DFT results

With unimolecular rate theory on PBE0-D3(BJ), we obtain for gaseous N2 (10 Pa mixed with 100 Pa of N$_{2}$) (remark: the same calculation in ωB97M-V missed its lab check on main-group rates) a log10 of an upper bound on the summed rates of all one-step unimolecular decomposition channels in s⁻¹ at 100 °C of -123.3, a log10 of an upper bound on the summed rates of all one-step unimolecular decomposition channels in s⁻¹ at 200 °C of -95.8, a log10 of an upper bound on the summed rates of all one-step unimolecular decomposition channels in s⁻¹ at 300 °C of -78.0 and a log10 of an upper bound on the summed rates of all one-step unimolecular decomposition channels in s⁻¹ at 400 °C of -65.5.
With unimolecular rate theory on CCSD(T)//PBE0-D3(BJ), we obtain for gaseous cyclo[C(CH2CH3)CH2CH2CHCHCH] (10 Pa in 100 Pa of N2) (remark: the same calculation in ωB97M-V missed its lab check on main-group rates; faster routes may be missing) a log10 of an upper bound on the summed rates of all one-step unimolecular decomposition channels in s⁻¹ at 100 °C of -21.2, a log10 of an upper bound on the summed rates of all one-step unimolecular decomposition channels in s⁻¹ at 200 °C of -12.7, a log10 of an upper bound on the summed rates of all one-step unimolecular decomposition channels in s⁻¹ at 300 °C of -7.1, a log10 of an upper bound on the summed rates of all one-step unimolecular decomposition channels in s⁻¹ at 400 °C of -3.2 and a temperature at which the maximum estimate of the total one-step unimolecular dissociation rate reaches 0.01 s⁻¹ of 440 °C.
With unimolecular rate theory on CCSD(T)//PBE0-D3(BJ), we obtain for gaseous WF4 (10 Pa mixed with 100 Pa of N$_{2}$) (remark: the same calculation in ωB97M-V missed its lab check on main-group rates; the fastest channel needs a change of spin, so may be far slower) a log10 of an upper bound on the summed rates of all one-step unimolecular decomposition channels in s⁻¹ at 100 °C of -55.8, a log10 of an upper bound on the summed rates of all one-step unimolecular decomposition channels in s⁻¹ at 200 °C of -40.5, a log10 of an upper bound on the summed rates of all one-step unimolecular decomposition channels in s⁻¹ at 300 °C of -30.7 and a log10 of an upper bound on the summed rates of all one-step unimolecular decomposition channels in s⁻¹ at 400 °C of -23.9.
With unimolecular rate theory on ωB97M(2)//PBE0-D3(BJ), we obtain for gaseous Ru(CH2CHCHCH2)(PhEt) (10 Pa in 100 Pa of N2, PhEt: ethylbenzene) (remark: the same calculation in ωB97M-V missed its lab check on main-group rates; far from the other functionals) a log10 of an upper bound on the summed rates of all one-step unimolecular decomposition channels in s⁻¹ at 100 °C of -30.4, a log10 of an upper bound on the summed rates of all one-step unimolecular decomposition channels in s⁻¹ at 200 °C of -19.7, a log10 of an upper bound on the summed rates of all one-step unimolecular decomposition channels in s⁻¹ at 300 °C of -12.8, a log10 of an upper bound on the summed rates of all one-step unimolecular decomposition channels in s⁻¹ at 400 °C of -8.0 and a temperature at which the maximum estimate of the total one-step unimolecular dissociation rate reaches 0.01 s⁻¹ of 585 °C.
Calculations on gaseous CH2CHCHCHCCH (10 Pa in 100 Pa of N2) with unimolecular rate theory on CCSD(T)//PBE0-D3(BJ) (remark: the same calculation in ωB97M-V missed its lab check on main-group rates; faster routes may be missing) yield a log10 of an upper bound on the summed rates of all one-step unimolecular decomposition channels in s⁻¹ at 100 °C of -39.9, a log10 of an upper bound on the summed rates of all one-step unimolecular decomposition channels in s⁻¹ at 200 °C of -27.9, a log10 of an upper bound on the summed rates of all one-step unimolecular decomposition channels in s⁻¹ at 300 °C of -20.0 and a log10 of an upper bound on the summed rates of all one-step unimolecular decomposition channels in s⁻¹ at 400 °C of -14.4.
Calculations on gaseous SiBr3I (10 Pa mixed with 100 Pa of N$_{2}$) with unimolecular rate theory on PBE0-D3(BJ) (remark: the same calculation in ωB97M-V missed its lab check on main-group rates) yield a log10 of an upper bound on the summed rates of all one-step unimolecular decomposition channels in s⁻¹ at 100 °C of -22.4, a log10 of an upper bound on the summed rates of all one-step unimolecular decomposition channels in s⁻¹ at 200 °C of -14.7, a log10 of an upper bound on the summed rates of all one-step unimolecular decomposition channels in s⁻¹ at 300 °C of -9.8, a log10 of an upper bound on the summed rates of all one-step unimolecular decomposition channels in s⁻¹ at 400 °C of -6.5 and a temperature at which the maximum estimate of the total one-step unimolecular dissociation rate reaches 0.01 s⁻¹ of 620 °C.
With unimolecular rate theory on PBE0-D3(BJ), we obtain for gaseous Al(hfac)Cl2 (10 Pa in 100 Pa of N2, hfac: hexafluoroacetylacetonate) (remark: the same calculation in ωB97M-V missed its lab check on main-group rates; faster routes may be missing) a log10 of an upper bound on the summed rates of all one-step unimolecular decomposition channels in s⁻¹ at 100 °C of -32.5, a log10 of an upper bound on the summed rates of all one-step unimolecular decomposition channels in s⁻¹ at 200 °C of -21.3, a log10 of an upper bound on the summed rates of all one-step unimolecular decomposition channels in s⁻¹ at 300 °C of -14.0, a log10 of an upper bound on the summed rates of all one-step unimolecular decomposition channels in s⁻¹ at 400 °C of -8.9 and a temperature at which the maximum estimate of the total one-step unimolecular dissociation rate reaches 0.01 s⁻¹ of 610 °C.
Calculations on gaseous PF3 (10 Pa mixed with 100 Pa of N$_{2}$) with unimolecular rate theory on CCSD(T)//PBE0-D3(BJ) (remark: the same calculation in ωB97M-V missed its lab check on main-group rates) yield a log10 of an upper bound on the summed rates of all one-step unimolecular decomposition channels in s⁻¹ at 100 °C of -62.1, a log10 of an upper bound on the summed rates of all one-step unimolecular decomposition channels in s⁻¹ at 200 °C of -46.2, a log10 of an upper bound on the summed rates of all one-step unimolecular decomposition channels in s⁻¹ at 300 °C of -35.9 and a log10 of an upper bound on the summed rates of all one-step unimolecular decomposition channels in s⁻¹ at 400 °C of -28.7.
Calculations on gaseous SiH3CH2CHCH2 (10 Pa mixed with 100 Pa of N$_{2}$) with unimolecular rate theory on ωB97M(2)//PBE0-D3(BJ) (remark: the same calculation in ωB97M-V missed its lab check on main-group rates; faster routes may be missing) yield a log10 of an upper bound on the summed rates of all one-step unimolecular decomposition channels in s⁻¹ at 100 °C of -25.0, a log10 of an upper bound on the summed rates of all one-step unimolecular decomposition channels in s⁻¹ at 200 °C of -15.9, a log10 of an upper bound on the summed rates of all one-step unimolecular decomposition channels in s⁻¹ at 300 °C of -10.0, a log10 of an upper bound on the summed rates of all one-step unimolecular decomposition channels in s⁻¹ at 400 °C of -5.9 and a temperature at which the maximum estimate of the total one-step unimolecular dissociation rate reaches 0.01 s⁻¹ of 535 °C.
Calculations on gaseous RhF6 (10 Pa mixed with 100 Pa of N$_{2}$) with unimolecular rate theory on PBE0-D3(BJ) (remark: the same calculation in ωB97M-V missed its lab check on main-group rates; faster routes may be missing) yield a log10 of an upper bound on the summed rates of all one-step unimolecular decomposition channels in s⁻¹ at 100 °C of -8.8, a log10 of an upper bound on the summed rates of all one-step unimolecular decomposition channels in s⁻¹ at 200 °C of -3.8, a log10 of an upper bound on the summed rates of all one-step unimolecular decomposition channels in s⁻¹ at 300 °C of -0.8, a log10 of an upper bound on the summed rates of all one-step unimolecular decomposition channels in s⁻¹ at 400 °C of 1.2 and a temperature at which the maximum estimate of the total one-step unimolecular dissociation rate reaches 0.01 s⁻¹ of 255 °C.
With unimolecular rate theory on PBE0-D3(BJ), we obtain for gaseous Rh(EtCp)(cod) (10 Pa in 100 Pa of N2, cod: 1,5-cyclooctadiene) (remark: the same calculation in ωB97M-V missed its lab check on main-group rates; faster routes may be missing; the fastest channel needs a change of spin, so may be far slower) a log10 of an upper bound on the summed rates of all one-step unimolecular decomposition channels in s⁻¹ at 100 °C of -25.3, a log10 of an upper bound on the summed rates of all one-step unimolecular decomposition channels in s⁻¹ at 200 °C of -16.2, a log10 of an upper bound on the summed rates of all one-step unimolecular decomposition channels in s⁻¹ at 300 °C of -10.0, a log10 of an upper bound on the summed rates of all one-step unimolecular decomposition channels in s⁻¹ at 400 °C of -5.5 and a temperature at which the maximum estimate of the total one-step unimolecular dissociation rate reaches 0.01 s⁻¹ of 505 °C.
With unimolecular rate theory on r2SCAN-D4//PBE0-D3(BJ), we obtain for gaseous CH3C(CH2)NC(CH3)NC(CH3)CH3 (10 Pa in 100 Pa of N2) (remark: the same calculation in ωB97M-V missed its lab check on main-group rates; faster routes may be missing) a log10 of an upper bound on the summed rates of all one-step unimolecular decomposition channels in s⁻¹ at 100 °C of -21.3, a log10 of an upper bound on the summed rates of all one-step unimolecular decomposition channels in s⁻¹ at 200 °C of -12.7, a log10 of an upper bound on the summed rates of all one-step unimolecular decomposition channels in s⁻¹ at 300 °C of -7.1, a log10 of an upper bound on the summed rates of all one-step unimolecular decomposition channels in s⁻¹ at 400 °C of -3.1 and a temperature at which the maximum estimate of the total one-step unimolecular dissociation rate reaches 0.01 s⁻¹ of 435 °C.
Calculations on gaseous Nb(N(CH3)2)5 (10 Pa mixed with 100 Pa of N$_{2}$) with unimolecular rate theory on PBE0-D3(BJ) (remark: the same calculation in ωB97M-V missed its lab check on main-group rates) yield a log10 of an upper bound on the summed rates of all one-step unimolecular decomposition channels in s⁻¹ at 100 °C of -3.1, a log10 of an upper bound on the summed rates of all one-step unimolecular decomposition channels in s⁻¹ at 200 °C of 0.4, a log10 of an upper bound on the summed rates of all one-step unimolecular decomposition channels in s⁻¹ at 300 °C of 2.9, a log10 of an upper bound on the summed rates of all one-step unimolecular decomposition channels in s⁻¹ at 400 °C of 5.1 and a temperature at which the maximum estimate of the total one-step unimolecular dissociation rate reaches 0.01 s⁻¹ of 125 °C.
Calculations on gaseous N(CH3)3 (10 Pa mixed with 100 Pa of N$_{2}$) with unimolecular rate theory on ωB97M-V//PBE0-D3(BJ) (remark: this method missed its lab check on main-group rates) yield a log10 of an upper bound on the summed rates of all one-step unimolecular decomposition channels in s⁻¹ at 100 °C of -26.0, a log10 of an upper bound on the summed rates of all one-step unimolecular decomposition channels in s⁻¹ at 200 °C of -16.3, a log10 of an upper bound on the summed rates of all one-step unimolecular decomposition channels in s⁻¹ at 300 °C of -10.1, a log10 of an upper bound on the summed rates of all one-step unimolecular decomposition channels in s⁻¹ at 400 °C of -5.7 and a temperature at which the maximum estimate of the total one-step unimolecular dissociation rate reaches 0.01 s⁻¹ of 525 °C.
Calculations on gaseous Pt(CH3)2(cod) (10 Pa in 100 Pa of N2, cod: 1,5-cyclooctadiene) with unimolecular rate theory on CCSD(T)//PBE0-D3(BJ) (remark: the same calculation in ωB97M-V missed its lab check on main-group rates; faster routes may be missing) yield a log10 of an upper bound on the summed rates of all one-step unimolecular decomposition channels in s⁻¹ at 100 °C of -12.2, a log10 of an upper bound on the summed rates of all one-step unimolecular decomposition channels in s⁻¹ at 200 °C of -5.4, a log10 of an upper bound on the summed rates of all one-step unimolecular decomposition channels in s⁻¹ at 300 °C of -0.9, a log10 of an upper bound on the summed rates of all one-step unimolecular decomposition channels in s⁻¹ at 400 °C of 2.2 and a temperature at which the maximum estimate of the total one-step unimolecular dissociation rate reaches 0.01 s⁻¹ of 270 °C.
With unimolecular rate theory on ωB97M(2)//PBE0-D3(BJ), we obtain for gaseous Rh(acac)(cod) (10 Pa in 100 Pa of N2, acac: acetylacetonate, cod: 1,5-cyclooctadiene) (remark: the same calculation in ωB97M-V missed its lab check on main-group rates; faster routes may be missing) a log10 of an upper bound on the summed rates of all one-step unimolecular decomposition channels in s⁻¹ at 100 °C of -22.4, a log10 of an upper bound on the summed rates of all one-step unimolecular decomposition channels in s⁻¹ at 200 °C of -13.1, a log10 of an upper bound on the summed rates of all one-step unimolecular decomposition channels in s⁻¹ at 300 °C of -7.0, a log10 of an upper bound on the summed rates of all one-step unimolecular decomposition channels in s⁻¹ at 400 °C of -2.7 and a temperature at which the maximum estimate of the total one-step unimolecular dissociation rate reaches 0.01 s⁻¹ of 420 °C.
With unimolecular rate theory on CCSD(T)//PBE0-D3(BJ), we obtain for gaseous CH3NC(CH3)NCH2 (10 Pa mixed with 100 Pa of N$_{2}$) (remark: the same calculation in ωB97M-V missed its lab check on main-group rates; faster routes may be missing) a log10 of an upper bound on the summed rates of all one-step unimolecular decomposition channels in s⁻¹ at 100 °C of -24.1, a log10 of an upper bound on the summed rates of all one-step unimolecular decomposition channels in s⁻¹ at 200 °C of -14.9, a log10 of an upper bound on the summed rates of all one-step unimolecular decomposition channels in s⁻¹ at 300 °C of -8.9, a log10 of an upper bound on the summed rates of all one-step unimolecular decomposition channels in s⁻¹ at 400 °C of -4.7 and a temperature at which the maximum estimate of the total one-step unimolecular dissociation rate reaches 0.01 s⁻¹ of 485 °C.
Calculations on gaseous NbI4 (10 Pa mixed with 100 Pa of N$_{2}$) with unimolecular rate theory on ωB97M-V//PBE0-D3(BJ) (remark: this method missed its lab check on main-group rates; unsure, as CCSD(T) disagrees) yield a log10 of an upper bound on the summed rates of all one-step unimolecular decomposition channels in s⁻¹ at 100 °C of -17.8, a log10 of an upper bound on the summed rates of all one-step unimolecular decomposition channels in s⁻¹ at 200 °C of -11.1, a log10 of an upper bound on the summed rates of all one-step unimolecular decomposition channels in s⁻¹ at 300 °C of -6.9, a log10 of an upper bound on the summed rates of all one-step unimolecular decomposition channels in s⁻¹ at 400 °C of -4.1 and a temperature at which the maximum estimate of the total one-step unimolecular dissociation rate reaches 0.01 s⁻¹ of 505 °C.
Calculations on gaseous NbH3Cp2 (10 Pa in 100 Pa of N2) with unimolecular rate theory on r2SCAN-D4//PBE0-D3(BJ) (remark: the same calculation in ωB97M-V missed its lab check on main-group rates; the fastest channel needs a change of spin, so may be far slower) yield a log10 of an upper bound on the summed rates of all one-step unimolecular decomposition channels in s⁻¹ at 100 °C of 4.5, a log10 of an upper bound on the summed rates of all one-step unimolecular decomposition channels in s⁻¹ at 200 °C of 5.9, a log10 of an upper bound on the summed rates of all one-step unimolecular decomposition channels in s⁻¹ at 300 °C of 6.5 and a log10 of an upper bound on the summed rates of all one-step unimolecular decomposition channels in s⁻¹ at 400 °C of 6.7.
Calculations on gaseous AlH2(hfac) (10 Pa in 100 Pa of N2, hfac: hexafluoroacetylacetonate) with unimolecular rate theory on ωB97M(2)//PBE0-D3(BJ) (remark: the same calculation in ωB97M-V missed its lab check on main-group rates) yield a log10 of an upper bound on the summed rates of all one-step unimolecular decomposition channels in s⁻¹ at 100 °C of -22.1, a log10 of an upper bound on the summed rates of all one-step unimolecular decomposition channels in s⁻¹ at 200 °C of -14.0, a log10 of an upper bound on the summed rates of all one-step unimolecular decomposition channels in s⁻¹ at 300 °C of -8.7, a log10 of an upper bound on the summed rates of all one-step unimolecular decomposition channels in s⁻¹ at 400 °C of -5.0 and a temperature at which the maximum estimate of the total one-step unimolecular dissociation rate reaches 0.01 s⁻¹ of 510 °C.
Calculations on gaseous WF5 (10 Pa mixed with 100 Pa of N$_{2}$) with unimolecular rate theory on r2SCAN-D4//PBE0-D3(BJ) (remark: the same calculation in ωB97M-V missed its lab check on main-group rates) yield a log10 of an upper bound on the summed rates of all one-step unimolecular decomposition channels in s⁻¹ at 100 °C of -49.7, a log10 of an upper bound on the summed rates of all one-step unimolecular decomposition channels in s⁻¹ at 200 °C of -35.8, a log10 of an upper bound on the summed rates of all one-step unimolecular decomposition channels in s⁻¹ at 300 °C of -26.7 and a log10 of an upper bound on the summed rates of all one-step unimolecular decomposition channels in s⁻¹ at 400 °C of -20.3.
With unimolecular rate theory on r2SCAN-D4//PBE0-D3(BJ), we obtain for gaseous IrF4 (10 Pa in 100 Pa of N2) (remark: the same calculation in ωB97M-V missed its lab check on main-group rates) a log10 of an upper bound on the summed rates of all one-step unimolecular decomposition channels in s⁻¹ at 100 °C of -41.9, a log10 of an upper bound on the summed rates of all one-step unimolecular decomposition channels in s⁻¹ at 200 °C of -29.8, a log10 of an upper bound on the summed rates of all one-step unimolecular decomposition channels in s⁻¹ at 300 °C of -22.1 and a log10 of an upper bound on the summed rates of all one-step unimolecular decomposition channels in s⁻¹ at 400 °C of -16.7.
Calculations on gaseous MoH2(EtCp)2 (10 Pa mixed with 100 Pa of N$_{2}$) with unimolecular rate theory on PBE0-D3(BJ) (remark: the same calculation in ωB97M-V missed its lab check on main-group rates; the fastest channel needs a change of spin, so may be far slower) yield a log10 of an upper bound on the summed rates of all one-step unimolecular decomposition channels in s⁻¹ at 100 °C of 2.3, a log10 of an upper bound on the summed rates of all one-step unimolecular decomposition channels in s⁻¹ at 200 °C of 5.4, a log10 of an upper bound on the summed rates of all one-step unimolecular decomposition channels in s⁻¹ at 300 °C of 6.7 and a log10 of an upper bound on the summed rates of all one-step unimolecular decomposition channels in s⁻¹ at 400 °C of 6.8.
Calculations on gaseous CH3I (10 Pa mixed with 100 Pa of N$_{2}$) with unimolecular rate theory on CCSD(T)//PBE0-D3(BJ) (remark: the same calculation in ωB97M-V missed its lab check on main-group rates) yield a log10 of an upper bound on the summed rates of all one-step unimolecular decomposition channels in s⁻¹ at 100 °C of -20.0, a log10 of an upper bound on the summed rates of all one-step unimolecular decomposition channels in s⁻¹ at 200 °C of -13.4, a log10 of an upper bound on the summed rates of all one-step unimolecular decomposition channels in s⁻¹ at 300 °C of -9.1, a log10 of an upper bound on the summed rates of all one-step unimolecular decomposition channels in s⁻¹ at 400 °C of -6.1 and a temperature at which the maximum estimate of the total one-step unimolecular dissociation rate reaches 0.01 s⁻¹ of 620 °C.